Calculated properties

Formula & Symmetry & Case & Functional & Remark & Result \\
\hline
U2Pd2Sn & P4/mbm & (100) surface, 3.7 Å film & PBEsol & - & net spin moment 0.92 μB/atom \\
Hf2 S2 Se4 Zr1 & - & neutral hafnium vacancy (V$_{\mathrm{Hf}}$) in a sheet, supercell of 27 atoms & r2SCAN & doubtful: the cell, or its vacuum, may be too small for this result & electron affinity 6.18 eV \\
Sr2YAg2 & P4/mbm & Cd substituting for Ag, 1 in 12 & HSE06 & doubtful: it includes the strain energy of another functional's geometry & energy of substitution 0.04 eV \\
Co4 Pd1 Ti5 & P4/mmm & zinc at the cobalt position (Zn$_{\mathrm{Co}}$) (13-fold site), substitution level 1/16 & PBEsol & - & energy of substitution 0.58 eV \\